Calculated properties

compound & symmetry & system & method & result \\
\hline
hexagonal tin ditelluride & P6$_3$mc & Bi-on-Sn substitution, 1 in 8 & HSE06+D3(BJ) & N(E) within ~0.4 eV of E$_F$ 0.369 states/eV per atom \\
tetragonal Pd-Ag-Sn compound Pd$_9$AgSn$_2$ & P4/mmm & neutral Sn monovacancy, 24-atom cell, from the pure elements & DFT-r2SCAN & energy of formation 3.32 eV \\